{"compound": "P2PdRb2", "space_group": "Cmcm", "method": "r²SCAN+rVV10", "centroid of the Rb-projected phonon DOS [cm⁻¹]": 73, "centroid of the Pd-projected phonon DOS [cm⁻¹]": 123, "centroid of the P-projected phonon DOS [cm⁻¹]": 244}
{"compound": "BF5Ni", "space_group": "C2/c", "method": "r²SCAN+U", "centroid of the Ni-projected phonon DOS [cm⁻¹]": 223, "centroid of the B-projected phonon DOS [cm⁻¹]": 901, "centroid of the F-projected phonon DOS [cm⁻¹]": 354}
{"compound": "half-Heusler GdNiSb", "method": "r2SCAN", "centroid of the Gd-projected phonon DOS [cm⁻¹]": 120, "centroid of the Ni-projected phonon DOS [cm⁻¹]": 146, "centroid of the Sb-projected phonon DOS [cm⁻¹]": 133}
{"compound": "Fe(C4H4N8)(SCN)2·2H2O", "space_group": "P-1", "method": "r²SCAN+rVV10", "centroid of the Fe-projected phonon DOS [cm⁻¹]": 326, "centroid of the C-projected phonon DOS [cm⁻¹]": 842, "centroid of the O-projected phonon DOS [cm⁻¹]": 454, "centroid of the N-projected phonon DOS [cm⁻¹]": 730, "centroid of the H-projected phonon DOS [cm⁻¹]": 1663, "centroid of the S-projected phonon DOS [cm⁻¹]": 233}
{"compound": "Zn3N2", "space_group": "Ia-3", "method": "r2SCAN", "centroid of the Zn-projected phonon DOS [cm⁻¹]": 164, "centroid of the N-projected phonon DOS [cm⁻¹]": 458}
{"compound": "rubidium hexachloroplumbate", "space_group": "Fm-3m", "method": "r²SCAN+rVV10", "centroid of the Rb-projected phonon DOS [cm⁻¹]": 56, "centroid of the Pb-projected phonon DOS [cm⁻¹]": 106, "centroid of the Cl-projected phonon DOS [cm⁻¹]": 150}
{"compound": "monoclinic tungsten trioxide", "space_group": "P2_1/c", "method": "r2SCAN", "centroid of the W-projected phonon DOS [cm⁻¹]": 204, "centroid of the O-projected phonon DOS [cm⁻¹]": 470}
{"compound": "AlPd2", "space_group": "Pnma", "method": "r2SCAN", "centroid of the Pd-projected phonon DOS [cm⁻¹]": 138, "centroid of the Al-projected phonon DOS [cm⁻¹]": 257}
{"compound": "Be2SSe", "space_group": "I-42d", "method": "r2SCAN", "centroid of the Be-projected phonon DOS [cm⁻¹]": 494, "centroid of the Se-projected phonon DOS [cm⁻¹]": 177, "centroid of the S-projected phonon DOS [cm⁻¹]": 291}
{"compound": "Hf3N8Sc5", "space_group": "R-3m", "method": "r2SCAN", "centroid of the Sc-projected phonon DOS [cm⁻¹]": 281, "centroid of the Hf-projected phonon DOS [cm⁻¹]": 153, "centroid of the N-projected phonon DOS [cm⁻¹]": 499}
{"compound": "technetium tribromide", "space_group": "Pmmn", "method": "r²SCAN+rVV10", "centroid of the Tc-projected phonon DOS [cm⁻¹]": 191, "centroid of the Br-projected phonon DOS [cm⁻¹]": 127}
{"compound": "CoNi2O6Te", "space_group": "R3", "method": "r²SCAN+U", "centroid of the Ni-projected phonon DOS [cm⁻¹]": 229, "centroid of the Co-projected phonon DOS [cm⁻¹]": 199, "centroid of the Te-projected phonon DOS [cm⁻¹]": 256, "centroid of the O-projected phonon DOS [cm⁻¹]": 466}
{"compound": "NdOPZn", "space_group": "R-3m", "method": "r2SCAN", "centroid of the Nd-projected phonon DOS [cm⁻¹]": 136, "centroid of the Zn-projected phonon DOS [cm⁻¹]": 140, "centroid of the P-projected phonon DOS [cm⁻¹]": 275, "centroid of the O-projected phonon DOS [cm⁻¹]": 380}
{"compound": "In3Rb2", "space_group": "I4/mmm", "method": "r2SCAN", "average phonon wavenumber [cm⁻¹]": 74, "θ_D (from mean phonon frequency) [K]": 142, "maximum phonon gap width Δω_max [cm⁻¹]": 0, "phonon zero-point energy E_ZP [meV/atom]": 13.8, "constant-volume specific heat capacity at 298 K [kJ/(kg K)]": 0.239}
{"compound": "Au2CuF8", "space_group": "P2_1/c", "method": "r2SCAN", "centroid of the Cu-projected phonon DOS [cm⁻¹]": 204, "centroid of the Au-projected phonon DOS [cm⁻¹]": 144, "centroid of the F-projected phonon DOS [cm⁻¹]": 318}
{"compound": "IrO6PtSr", "space_group": "P312", "method": "r2SCAN", "centroid of the Sr-projected phonon DOS [cm⁻¹]": 125, "centroid of the Pt-projected phonon DOS [cm⁻¹]": 192, "centroid of the Ir-projected phonon DOS [cm⁻¹]": 199, "centroid of the O-projected phonon DOS [cm⁻¹]": 461}